First-principles data

[r2SCAN ΔSCF on HSE06 geometries] SiO2 on Si(001) under 1.5% biaxial tension, Si atom (bonded to 4 O at 1.60 to 1.63 Å; 5.2 Å into the amorphous SiO2 from the interface) in a stack (remark: atoms' shifts narrowly missed their lab check; one small model of the interface; the frozen core made Si's shifts 12% too large in test molecules; includes this model's interface dipole): Si 2p binding energy shift relative to the average inside the Si layer = 4.46 eV